Simulation summary

BeO (#216) by DD-r²SCANH → excess of the least direct gap over the band gap by DD-r2SCANH 0.87 eV
YMg₃P₃ (#162) by r²SCAN+rVV10 → density 2.75 g/cm³, cohesive energy 3.94 eV/atom
Sr₂RuH₆ (#225) by HSE → computed least direct gap 3.69 eV
NaSbF₆ (#225) by r²SCAN → shear modulus 11 GPa, Young's modulus 28 GPa
PbPd2TiO5 (Pmma) by r²SCAN → net moment 0.00 μB/atom
Ti₂WO₆ (#136) by r²SCAN+U → largest atomic moment 0.88 μB, magnetisation 0.00 T, lead of parallel spins over the best other order -8 meV per magnetic atom
HgSnAs₂ (#122) by r²SCAN → bulk modulus 55 GPa
Lu₃CuO₆ (#73), (011)-oriented surface by r²SCAN+U (remark: may be polar) → surface energy 1.43 J/m2
Fe2O3 (P63/mmc) by r²SCAN+U → energy of formation -1.60 eV/atom; vs experimental value: Fe2O3 (hematite, R-3c): formation enthalpy = -196.5 kcal/mol (298 K)
NbMn₂ (#227), (211)-oriented surface by r²SCAN+rVV10 → surface energy 2.67 J/m2
Ca₃RuO₅ (#57) by r²SCAN → density 4.12 g/cm³, energy above competing phases 146 meV/atom, cohesive energy 5.41 eV/atom
Mn₃(P₂S₆)S (#156) by HSE → computed band gap 1.61 eV
YSbSe₄ (#11) by r²SCAN+rVV10 → computed band gap 1.05 eV
Ti₆Ge (#15) by r²SCAN → density 5.06 g/cm³, energy above competing phases 31 meV/atom, cohesive energy 4.83 eV/atom, states at Fermi level 0.76 per eV per atom
Mg2V3O8 (P63mc), (10-13) surface by r²SCAN (remark: may be polar) → surface energy 1.07 J/m2
C15 LaNi2 (Fd-3m) by r²SCAN → density 8.71 g/cm³, energy above competing phases 25 meV/atom, cohesive energy 4.66 eV/atom, states at Fermi level 0.50 per eV per atom
Ac2Cu2O5 (Pbam) by r²SCAN+U → shear modulus 66 GPa, Young's modulus 170 GPa
Ba₂Mn₂BeAs₂Te₂ (#115), (112)-oriented surface by r²SCAN+rVV10 → surface energy 0.75 J/m2
Ba₂SnO₃ (#193) by r²SCAN → volume 20.3 Å³/atom
GaCl3 (R-3c) by r²SCAN → bulk modulus 41 GPa
NiIn₂O₅ (#135) by r²SCAN+U → density 6.65 g/cm³, energy above competing phases 86 meV/atom
TlInAs₂ (#65) by r²SCAN+rVV10 → density 6.33 g/cm³, energy above competing phases 134 meV/atom, cohesive energy 2.84 eV/atom, states at Fermi level 0.01 per eV per atom
Cr₂CoP₃ (#62), (001)-oriented surface by r²SCAN → work function 5.25 eV
CuCo₂Se₃ (#12) by r²SCAN+rVV10 (remark: the magnetic order is undecided) → net moment 0.05 μB/atom